{"formula": "TcP₄", "sg": "Pbca", "xc": "DFT (r2SCAN)", "V/N [Å^3/atom]": 15.7}
{"formula": "Cu₂Sc₂O₅", "sg": "Pna2₁", "xc": "r2SCAN shifted to the HSE06 gap", "refractive index n_a at 589 nm": 2.17, "index of refraction along b at a wavelength of 589 nm": 2.08, "n_c(589 nm)": 2.15}
{"formula": "Y₂Mg₃Al₂", "sg": "Cmmm", "xc": "DFT (r2SCAN)", "N(E_F) [per eV per atom]": 0.47}
{"formula": "C₇H₁₂AgBrN₂O₇S", "sg": "P1̄", "xc": "r2SCAN+rVV10 shifted to the HSE06 gap", "long-wavelength limit of the optical refractive index n_∞": 1.72, "electronic dielectric constant": 2.98, "RI at 589 nm": 1.76, "zero-frequency electronic birefringence Δn(0)": 0.268, "refractive-index anisotropy at 589 nm": 0.298, "V-number": 26}